tetragonal Al5Zn2Zr [I4/mmm] by r²SCAN -> nearest-neighbour Zn–Al distance 2.75 Å, nearest-neighbour Zr–Al distance 2.79 Å
monoclinic SnGa2In2 [C2/m] by r²SCAN -> distance between nearest gallium atoms 2.74 Å, nearest-neighbour In–Ga distance 3.01 Å, nearest-neighbour In–Sn distance 3.22 Å
Tl3MoCl7 [Cm] by r2SCAN+U+rVV10 -> nearest-neighbour Mo–Cl distance 2.37 Å, nearest-neighbour Tl–Cl distance 2.83 Å
monoclinic ULi2K2S4 [C2/m] by r²SCAN -> nearest-neighbour Li–S distance 2.42 Å, nearest-neighbour U–S distance 2.71 Å, nearest-neighbour K–S distance 3.29 Å